Simulation summary

crystal  space group  theory  remark  magnetization M [μB per atom]
Cr2CCl2  R-3m  DFT (r2SCAN)  -  0.0
elpasolite Rb2NaYbF6  -  hybrid DFT (HSE06)  -  0.1
Gd2Mn2C3  C2/m  DFT (r2SCAN)  the magnetic order is undecided  0.0
Nd3FeO6  Cmc2_1  r²SCAN+U  4f moments left out  0.5
KClO4  Cmcm  DFT-PBE  -  0.0
K2PbNi2(CN)4  Fmm2  DFT (r2SCAN)  -  0.0
Zr2MoO6  P-1  r²SCAN+rVV10  -  0.0
KCr3F9  C2/c  r²SCAN+U  -  0.0